Formula	Space group	System	Functional	Calculated largest energy gap near the Fermi level [eV]	Calculated energy gap between occupied and unoccupied states [eV]
RhNaS2	R-3m, no. 166	neutral rhodium-on-sulfur antisite defect (Rh_S), 28-atom simulation cell	r2SCAN	0.875	0.000
Cd4STe3	Pmm2, no. 25	aluminum incorporated on the cadmium sublattice (Al_Cd) (next to 4 Te), 1/16 substitution	HSE06	1.336	0.000